Formula & Symmetry & System & Method & Remark & Volume per atom [A^3/atom] \\
\hline
NdHI$_2$ & #160 & - & rVV10 & not the ground state & 28.8 \\
Pb$_3$WO$_6$ & #225 & - & PET-OMAD-S (machine-learned potential) & - & 15.7 \\
Zn$_2$InSb$_2$ & #139 & biaxially strained by +1.2% in the (110) plane & HSE12s & - & 26.0 \\
strontium tungstate & #13 & uniaxial [001] strain of +1.5% & MACE-MPA-0+D3(BJ) (machine-learned potential) & - & 14.4 \\